When an In–In defect pair (In(Si)–In(Si)) in diamond cubic Si (charge -1, spin 1/2, about D3d symmetry, nucleus: Si with 4 Si at 2.34 to 2.36 Å, 5.83 Å from the atom with the most spin, mean of 6 alike) is calculated with PBEsol on HSE06 geometries (remark: the isotropic part lacks core polarization), the ²⁹Si isotropic hyperfine coupling constant is -17.3 MHz and the b(²⁹Si) (A∥ = a + 2b) is -1.67 MHz.
When a C–O defect pair (C(Si)–O(i)) in alpha-quartz SiO2 (P3_221) (charge +1, spin 1/2, about C1 symmetry, nucleus: Si with 4 O at 1.61 to 1.62 Å, 2.97 Å from the atom with the most spin) is calculated with hybrid DFT (HSE06) (remark: the isotropic part lacks core polarization), the ²⁹Si isotropic hyperfine coupling constant is 0.33 MHz and the b(²⁹Si) (A∥ = a + 2b) is -0.49 MHz.
When a P–vacancy defect pair (P(Si)–V(C)) in 4H-SiC (4H polytype, charge 0, spin 1/2, on the quasi-cubic site of C and the quasi-cubic site of Si, about Cs symmetry, nucleus: Si with 3 C at 1.89 to 1.98 Å, 3.01 Å from the atom with the most spin, mean of 2 alike) is calculated with PBEsol on HSE06 geometries (remark: the isotropic part lacks core polarization), the ²⁹Si isotropic hyperfine coupling constant is -53.7 MHz and the b(²⁹Si) (A∥ = a + 2b) is -6.98 MHz.
When Ge substituting for Si in β-Si3N4 (charge -1, spin 1/2, about Cs symmetry, nucleus: Si with 4 N at 1.71 to 1.74 Å, 5.88 Å from the atom with the most spin, mean of 2 alike) is calculated with hybrid DFT (HSE06) (remark: this charge is never the stable one; the isotropic part lacks core polarization), the ²⁹Si isotropic hyperfine coupling constant is -14.1 MHz and the b(²⁹Si) (A∥ = a + 2b) is -0.73 MHz.
When C on N's site next to a vacancy of O in Si2N2O (Cmc21) (charge +2, spin 1/2, about C1 symmetry, nucleus: Si with 1 O at 1.61 Å, 2 N at 1.70 to 1.75 Å and 1 C at 1.80 Å, 1.8 Å from the atom with the most spin) is calculated with r2SCAN on HSE06 geometries (remark: the isotropic part lacks core polarization), the ²⁹Si isotropic hyperfine coupling constant is 36.1 MHz and the b(²⁹Si) (A∥ = a + 2b) is -1.37 MHz.